Computed values

With r²SCAN, we obtain for CaY3Rh4 in P4/mmm an electronic density of states at the Fermi level N(EF) of 0.38 per eV per atom.
Calculations on ScIrPtIn in I-4m2 with r²SCAN yield an electronic density of states at the Fermi level N(EF) of 0.24 per eV per atom.
Calculations on AgCuS2 in Pmmm with r²SCAN yield an electronic density of states at the Fermi level N(EF) of 0.41 per eV per atom.
With r²SCAN, we obtain for Ca3Rh6P5 in Pmmn an electronic density of states at the Fermi level N(EF) of 0.50 per eV per atom.